Pbcn Hf0.5Zr0.5O2 (100) slab in vacuum (6 cation layers), Miller indices referred to a 4.9 × 5.7 × 5.2 Å cell, alternating Hf and Zr planes, 1 H2O adsorbed per 30 Å² cell on each surface by r²SCAN+rVV10 (remark: not checked against measurements) => surface stress along the cell's 5.21 Å edge (positive if tensile) 1.24 N/m, surface stress perpendicular to the cell's 5.21 Å edge (positive if tensile) 2.17 N/m, magnitude of the shear surface stress along the cell's 5.21 Å edge 0.93 N/m